Calculated properties

We ran r²SCAN+rVV10 on the reaction FC6H4NH2 → C6H5FN* + H* (by C-H scission) on clean W(110) (A = 1.13 nm² per cell) (remark: this method missed its lab check on barriers) and found that its activation energy Ea referenced to the adsorbed state is 0.94 eV and its energy of the transition state with respect to the separated reactants is -2.60 eV.
When an ordered monolayer of the phosphonic acid C6H6F9O3P (R-PO(OH)2 → RPO3H* + H*, R = 1H,1H,2H,2H-perfluorohexyl, H* on a surface anion) on pristine m-HfO2(-111) (coverage 2.29 molecules nm⁻², 1 per surface cell) is calculated with rev-vdW-DF2 (remark: this kind of calculation missed its lab check; protons moved, so the layer isn't quite the equation's product), the d_SAM (top uncoated-surface atom to top adsorbate atom, excl. H) is 7.0 angstrom.
We ran B2GP-PLYP-D3(BJ)//ωB97X-D3(BJ) on gaseous SnCl3(acac) (name: (acetylacetonato)trichlorotin) (remark: not checked against measurements) and found that its IE_v is 9.70 eV, its adiabatic IP is 9.03 eV, its vertical EA is 0.80 eV, its EA (adiabatic) is 1.99 eV and its anion vertical electron detachment energy (VEDE) is 3.29 eV.
When a two-atom system of uncharged Os and Pb in free space (lowest electronic state found, relative to the separated-atom limit) is calculated with scalar-relativistic ωB97M-V (remark: not checked against measurements), the interatomic potential energy U(r) at r = 1 Å is 363.4 eV and the interatomic potential energy U(r) at r = 1.1 Å is 232.7 eV.